## orthorhombic Ga2Co5As (Pbam)
DFT-r2SCAN results
atomic volume: 12 A^3/atom

## tetragonal SnIn4Mg15 (P4/mmm)
DFT-r2SCAN results
second-order elastic constant C11: 76.0 GPa
second-order elastic constant C12: 30.7 GPa
second-order elastic constant C13: 29.7 GPa
second-order elastic constant C33: 77.3 GPa
second-order elastic constant C44: 23.9 GPa
second-order elastic constant C66: 24.9 GPa